Calculated properties

At the transition-state theory on optB88-vdW//r2SCAN+rVV10 level, the reaction [C5H4N]* + Ru(chd)(CO)3 → [C5H4N]Ru(chd)(CO)2* + CO (Ru(chd)(CO)3 = tricarbonyl(1,3-cyclohexadiene)ruthenium) at a full inhibitor layer of pyridine (bound by pyridine → C5H4N* + ½ H2; 4.5 per nm²), less one molecule per cell, on clean (100) surface of TiN (1.78 nm² cell, gas at 10 Pa) (remark: not checked against measurements; a spectator ligand has slipped on or left its metal; from a constrained structure, not a true saddle; other bonds change too; with estimated vibrations) shows a log10 of the rate constant from the adsorbed state in s⁻¹ at 250 °C of -12.7. At the transition-state theory with Eckart tunneling on r2SCAN-D4//ωB97X-D3(BJ) level, the gas-phase reaction Ru(dmpd)2 + Si(NH2)4 → Ru(NHSi(NH2)3)(dmpd) + Hdmpd (second reactant: a molecular model of an amino group; surface modeled: silicon nitride; Hdmpd: 2,4-dimethyl-1,3-pentadiene, dmpd: 2,4-dimethylpentadienyl) (remark: not checked against measurements) shows a log10 of the high-pressure-limit rate constant (cm³ molecule⁻¹ s⁻¹) at 100 °C of -23.2, a log10 of the high-pressure-limit rate constant (cm³ molecule⁻¹ s⁻¹) at 200 °C of -21.6, a log10 of the high-pressure-limit rate constant (cm³ molecule⁻¹ s⁻¹) at 300 °C of -20.6 and a log10 of the high-pressure-limit rate constant (cm³ molecule⁻¹ s⁻¹) at 400 °C of -19.9. According to B2GP-PLYP-D3(BJ)//ωB97X-D3(BJ), the gas-phase dissociative electron attachment e⁻ + AlH2(NMe2) → AlH(NMe2) + H⁻ (remark: not checked against measurements) has a thermodynamic threshold (T = 0 K) of 3.06 eV. According to r2SCAN meta-GGA, an O atom (bonded to 1 Ga and 2 Zn at 1.81 to 1.92 Å) in non-crystalline Ga-Zn oxide of metal composition Ga:Zn = 1:2 (defect-free, quenched sample 2) (remark: such values missed their lab check; a learned potential made the glass) has a ¹⁷O quadrupole coupling C_Q (eQV_zz/h) of 5.16 MHz and an asymmetry η_Q of the quadrupole coupling tensor of 0.17. According to r2SCAN+rVV10, the reaction Si-O + NH3 → Si-NH2 + H-O of one molecule with one Si-O bond in amorphous SiO2 with one OH group to six Si (modelled as Si36O75H6) (at one 1.64 Å bond picked for a low transition state, with the attacked Si bonded to 4 O, and the leaving O to 2 Si at an angle of 120° to the bond, at the transition state) (remark: the glass is a bond-switching model) has a QTAIM charge of the attacked Si center of 3.23 e, a QTAIM charge of the leaving O atom of -1.55 e, a q_Bader(N of the molecule) of -1.55 e and a Bader charge on the transferred H atom of 0.58 e. At the r2SCAN+rVV10 level, the etch step (*Si)2(*SiH)SiF + HF(g) → (*Si)2SiF2 + *SiH2 (HF breaking the Si-Si dimer bond; doped with P; P in place of a subsurface Si, two bonds from the site) on (2×1) Si(100) with one hydrogen atom chemisorbed on each atom of the surface dimers (1.18 nm² cell) (remark: not checked against measurements; a state is metallic, and so sensitive to the k-mesh; for very heavy doping, and the dopant's effect is uncertain by about 0.1 eV) shows a relative energy of the product (separated reactants = 0) of -1.41 eV. At the a collision-limit estimate on ωB97M-V//PBE0-D3(BJ) level, the gas-phase reaction AlH2(NHMe) → AlH2 + NHMe (remark: not checked against measurements) shows an upper-bound log10 k(p→∞) at 200 °C, with k in s⁻¹ of -28.9, an upper-bound log10 k(p→∞) at 300 °C, with k in s⁻¹ of -20.6 and an upper-bound log10 k(p→∞) at 400 °C, with k in s⁻¹ of -14.9. At the LC-ωPBE-D3(BJ)/SMD//B3LYP-D4 level, HF-mediated Si–N bond cleavage in the Si(NH2)2F-NHSiH3 cluster model of SiN_x in water (1 further explicit water, etchant at 1 mol/L, associative path) (remark: this method missed its lab check) shows a ΔG_PC relative to isolated reactants (T = 25 °C) of -76.7 kJ mol⁻¹. According to LC-ωPBE-D3(BJ)/SMD//B3LYP-D4, aqueous-phase scission of the silicon–oxygen bond in Si(OH)F2-OSiH3 (a molecular model for SiO2) by H3PO4 (3 further explicit waters, etchant at 1 mol/L, associative path) (remark: this method missed its lab check) has a G(reactant complex) − G(separated reactants) at 25 °C of 10.9 kJ mol⁻¹, a relative Gibbs energy of TS1 (Si-O formation, 25 °C, separated reactants taken as zero) of 36.4 kJ mol⁻¹, a Gibbs free energy at 25 °C of adduct intermediate Int1 referenced to the infinitely separated reactants of 26.9 kJ mol⁻¹, a ΔG(IM2) relative to isolated reactants (adduct, T = 25 °C) of 45.8 kJ mol⁻¹, a Gibbs free energy change from the isolated reactants to transition state 3 (silicon–oxygen bond scission) at 25 °C of 50.7 kJ mol⁻¹ and a ΔG_PC relative to isolated reactants (T = 25 °C) of 43.2 kJ mol⁻¹. At the transition-state theory on r2SCAN+rVV10 level, the reaction [C6H6N]* + Mo(cht)(CO)3 → [C6H6N]Mo(cht)(CO)2* + CO (Mo(cht)(CO)3 = tricarbonyl(cycloheptatriene)molybdenum) at a full inhibitor layer of aniline (bound by aniline + OH* → C6H6N* + H2O; 4.5 per nm²) on non-crystalline Al2O3 with 7.2 surface OH groups per square nanometer (1.11 nm² cell, gas at 10 Pa) (remark: not checked against measurements; from a constrained structure, not a true saddle; one patch of a glass that a learned potential made; the final products' energy is unknown; the slab has a lower form; with estimated vibrations) shows a log10 of the net rate per site in s⁻¹ at 150 °C, ignoring competing reactions of -65.0, a log10 of the net rate per site in s⁻¹ at 250 °C, ignoring competing reactions of -53.0 and a log10 of the net rate per site in s⁻¹ at 350 °C, ignoring competing reactions of -44.8. At the DLPNO-CCSD(T)/CBS//B3LYP-D4 plus ωB97M-V/SMD solvation level, the aqueous cleavage of the Si-O bond of Si(OH)2F-OSiH3 (a cluster model of SiO2) by HF (no further explicit waters, etchant at 1 mol/L, associative path) (remark: this method missed its lab check; in ωB97M-V/SMD it lies below a neighboring minimum, so is no barrier from that side; the vibrations don't confirm a saddle) shows a Gibbs free energy change from the isolated reactants to transition state 3 (silicon–oxygen bond scission) at 25 °C of 26.5 kJ mol⁻¹. According to scalar-relativistic r2SCAN, the Xe–Tl pair (neutral atoms, isolated) (lowest electronic state found, classical scattering by the repulsive part of the potential, by centre-of-mass energy) (remark: not checked against measurements) has a transport cross-section σ_tr at E = 100 eV of 6.31 Å², a transport cross-section σ_tr at E = 300 eV of 4.06 Å², a transport cross-section σ_tr at E = 1000 eV of 2.36 Å² and a transport cross-section σ_tr at E = 3000 eV of 1.31 Å². At the HSE06 on r2SCAN geometries level, an O atom (bonded to 1 Ga and 2 Zn; 2.74 Å from the defect) at interstitial H (charge -1; as a hydroxyl; nearest metals Ga at 2.4 Å, Zn at 2.5 Å, Ga at 2.5 Å, Zn at 2.7 Å and Zn at 2.8 Å) in InGaZnO4 (amorphous, quench rate = 3 K/ps) (remark: such values missed their lab check; a learned potential made the glass; it may ionize in a larger cell; metals trap two of the electrons, and in HSE06 such forms are almost never as stable as charge +1; includes a lasting rearrangement of the glass) shows a ¹⁷O quadrupole coupling C_Q (eQV_zz/h) of 5.21 MHz. According to harmonic transition-state theory on RPBE//rev-vdW-DF2, the reaction TiCpCl* → TiCl* + (Cp)* on Si-terminated C49-TiSi2(021) (axes a < c < b) (remark: the surface itself rearranges; the barrier may be far too high, as the path may not begin at the reactant's lowest pose; DFT didn't follow the whole path) has a decadic logarithm of the forward rate coefficient in s⁻¹ at 200 °C of 3.2, a decadic logarithm of the forward rate coefficient in s⁻¹ at 300 °C of 5.0 and a decadic logarithm of the forward rate coefficient in s⁻¹ at 400 °C of 6.3. At the PBEsol on rescaled r2SCAN geometries level, a freestanding 1.71 nm thick membrane with (0001) surface orientation, made of Ru in P6_3/mmc (8 atomic layers) shows a Fermi-level DOS per atom of 0.959 states/(eV atom). At the HISS level, an O vacancy holding two H in amorphous In-Ga-Zn oxide (In:Ga:Zn = 2:3:1) (mean over sites) (remark: a learned potential made the glass; not checked against measurements) shows a lowest single-step barrier from two metal-bound H atoms to one metal-bound H and a hydroxyl in charge state 0 of 1.67 eV.